Computed values

| Crystal | Symmetry | Functional | Remark | Calculated band gap [eV] |
|---|---|---|---|---|
| UNpCl6 | R-3 | DFT-HSE06 | - | 2.72 |
| Er1 Na2 Sc1 Te4 | P2/m | DFT-HSE06 | 4f levels left out | 1.57 |
| CaAl2Si2O8 (CAS2) | P-1 | DFT-HSE06 | - | 6.64 |
| In1 Mg1 O4 Rh1 | P4_122 | DFT-HSE06 | - | 2.63 |